tetragonal Ca$_2$TaPt$_4$Ga$_3$ [P$\bar{4}$m2] was studied in r²SCAN, where its incompressibility equals 127 GPa. cubic TiNi$_2$Zn$_3$ [Fd$\bar{3}$m] was studied in r²SCAN, where its formation energy equals -0.26 eV per atom. Within r²SCAN, Sc3Ni4Ge2Si2 [Immm] is found to have a 3d-projected electron count per Sc site in the occupied bands of 2.0, a normalized first moment of the occupied Sc 3d projected density of states about E$_F$ of -2.29 eV, a 3d-projected electron count per Ni site in the occupied bands of 8.9, a normalized first moment of the occupied Ni 3d projected density of states about E$_F$ of -2.24 eV, a 4s-projected electron count per Ge site in the occupied bands of 1.4 and a normalized first moment of the occupied Ge 4s projected density of states about E$_F$ of -8.96 eV. rhombohedral Co$_2$AuSn$_4$ [R$\bar{3}$m] was studied in r²SCAN, where its DOS at E$_F$ equals 0.47 per eV per atom. monoclinic C$_{10}$H$_8$CaCuO$_{11}$ [C2/c] was studied in r2SCAN+rVV10, where its magnetic moment per atom equals 0.03 Bohr magnetons per atom. La4Cu2Sn5 [C2/m] was studied in r²SCAN, where its formation energy equals -0.75 eV per atom. Within r2SCAN+rVV10, monoclinic K$_3$CeY$_2$Se$_6$ [C2/m] is found to have a shortest Y–Se distance of 2.89 Å, a shortest Ce–Se distance of 2.97 Å and a shortest K–Se distance of 3.24 Å. Within r²SCAN, monoclinic Li$_5$AgCl$_6$ [C2/m] is found to have a shortest Li–Cl distance of 2.48 Å and a shortest Ag–Cl distance of 2.71 Å. cubic MnRuIrAl [F$\bar{4}$3m] was studied in r²SCAN, where its Fermi-level DOS projected onto Mn 3d orbitals (per eV per Mn atom) equals 0.51, its Fermi-level DOS projected onto Ru 4d orbitals (per eV per Ru atom) equals 0.77, its Fermi-level DOS projected onto Ir 5d orbitals (per eV per Ir atom) equals 0.46 and its Fermi-level DOS projected onto Al 3p orbitals (per eV per Al atom) equals 0.098. Within r²SCAN, tetragonal La$_2$Pt$_4$Ge$_3$As [P$\bar{4}$m2] is found to have a reflectance at a wavelength of 450 nm of 41 %, a reflectance at a wavelength of 550 nm of 49 %, a reflectance at a wavelength of 633 nm of 49 % and a reflectance at a wavelength of 650 nm of 50 %. orthorhombic UVC$_2$ [Pnma] was studied in r²SCAN, where its DOS at E$_F$ with SOC equals 0.95 per eV per atom. monoclinic Tl$_2$UO$_2$Cl$_4$ [C2/m] was studied in r2SCAN+rVV10, where its cell volume per atom equals 24.6 Å³ per atom. BaSrCa2Cu [P4/mmm] was studied in r²SCAN, where its volume-normalised absorption cross-section of a small spherical particle in water over 400–700 nm equals 50 μm²/μm³ and its volume-normalised absorption cross-section of a small spherical particle in water over 700–1350 nm equals 8.7 μm²/μm³. orthorhombic La$_2$OS$_2$ [Cmc2$_1$] was studied in r2SCAN shifted to the HSE06 gap, where its long-wavelength limit of the optical refractive index n$_∞$ equals 2.34, its electronic dielectric constant equals 5.49, its n(589 nm) equals 2.46, its zero-frequency electronic birefringence Δn(0) equals 0.052, its Δn(589 nm) equals 0.051 and its V-number equals 16. Within r2SCAN+rVV10, C3H9Cl4SSb [C2/c] is found to have a magnitude of C$_Q$(S) of 31.3 MHz and a highest nuclear quadrupole resonance frequency of sulfur of 15.6 MHz. orthorhombic SrAg$_3$In$_3$ [Pmmn] was studied in r²SCAN, where its DOS at E$_F$ equals 0.32 per eV per atom. Within r²SCAN, tetragonal MoPdPt$_{14}$ [P4/mmm] is found to have an average volume of molybdenum atoms by Bader partitioning of 11.9 Å3, an average volume of palladium atoms by Bader partitioning of 13.3 Å3 and an average volume of platinum atoms by Bader partitioning of 15.6 Å3. orthorhombic MoPt [Amm2] was studied in r²SCAN, where its formation energy equals -0.27 eV per atom. tetragonal V$_3$Mn$_2$Fe [P4/mmm] was studied in r²SCAN, where its 3d-projected electron count per V site in the occupied bands equals 3.9, its normalized first moment of the occupied V 3d projected density of states about E$_F$ equals -2.05 eV, its 3d-projected electron count per Mn site in the occupied bands equals 5.8, its normalized first moment of the occupied Mn 3d projected density of states about E$_F$ equals -2.56 eV, its 3d-projected electron count per Fe site in the occupied bands equals 6.7 and its normalized first moment of the occupied Fe 3d projected density of states about E$_F$ equals -3.17 eV. Within r²SCAN, Zr6MnTe2 [P-62m] is found to have a plasma energy of 2.47 eV, an RMS Fermi velocity of 2.98 ×10⁵ m/s, a bulk resistivity × electron mean free path of 26.1 ×10⁻¹⁶ Ω m², a plasma frequency along the direction where it is lowest of 1.57 eV, a plasma frequency along the direction where it is highest of 3.65 eV and a resistivity × MFP along the best axis of 12.6 ×10⁻¹⁶ Ω m². Within r²SCAN, tetragonal Y$_2$ScInN [P4/mmm] is found to have a shortest Sc–N distance of 2.25 Å, a shortest Y–N distance of 2.40 Å and a shortest Y–In distance of 3.29 Å. tetragonal ordered Zr$_{0.5}$Ti$_{2.5}$Mn$_2$ [P4/mmm] was studied in r²SCAN, where its average Zr Bader charge equals -0.08 e, its average Ti Bader charge equals 0.99 e and its average Mn Bader charge equals -1.22 e. Within r²SCAN, rhombohedral Zr$_3$Ru$_4$Zn [R$\bar{3}$m] is found to have an average volume of zirconium atoms by Bader partitioning of 12.6 Å3, an average volume of ruthenium atoms by Bader partitioning of 19.9 Å3 and an average volume of zinc atoms by Bader partitioning of 12.8 Å3. Sb2(PO4)3 [R-3] was studied in HSE06, where its largest absolute integrated magnetization in any Sb atomic sphere equals 0.18 μ_B.